First-principles data

HSE predicts that the (001) facet of Sc₄BBi₂ (I4/mmm) (7.5 Å thick) (remark: doubtful: it includes the strain energy of another functional's geometry) has a specific surface energy of 0.54 J m⁻².
PET-OMat-S (machine-learned potential) gives the (111) facet of Fe₃Ge (Pm-3m) (4.2 Å thick) a specific surface energy of 1.58 J m⁻².
SevenNet-0 (machine-learned potential) gives the (010) surface of Nb3Ru (Cmcm) (9.0 Å film) a specific surface energy of 2.02 J m⁻².
r²SCAN gives the (001) facet of MnCo₄Ge₆ (I-42m) (12.8 Å thick) (remark: doubtful: it includes the strain energy of another functional's geometry) a specific surface energy of 1.46 J m⁻².
r²SCAN+rVV10 predicts that the (001) facet of Y₅GeTe₄ (I4/m) (6.0 Å thick) has a specific surface energy of 0.61 J m⁻².
r²SCAN predicts that the (110) facet of WRu₃CoSi₅ (P4mm) (6.2 Å thick) has a specific surface energy of 1.49 J m⁻².
r²SCAN+SOC gives the (11-20) facet of PtAu₃ (R-3m) (7.1 Å thick) (remark: doubtful: it includes the strain energy of another functional's geometry) a specific surface energy of 1.39 J m⁻².
r²SCAN predicts that the (10-11) facet of GdGa₂ (P6/mmm) (10.8 Å thick) has a specific surface energy of 1.11 J m⁻².
BEEF-vdW gives the (001) facet of Pd₂Au₂AgCu₂ (C2/m) (11.8 Å thick) a specific surface energy of 1.17 J m⁻².
GGA-PBEsol predicts that the (110) surface of β-PbO2 (P42/mnm) (7.1 Å film) has a specific surface energy of 0.66 J m⁻².
PET-MAD-S 1.6 (machine-learned potential) gives the (100) facet of PbSn₂Te₃ (Immm) (4.5 Å thick) a specific surface energy of 0.20 J m⁻².
HSE gives the (110) facet of Zr₃Fe₂Rh (P4/mmm) (9.0 Å thick) (remark: doubtful: it includes the strain energy of another functional's geometry) a specific surface energy of 1.66 J m⁻².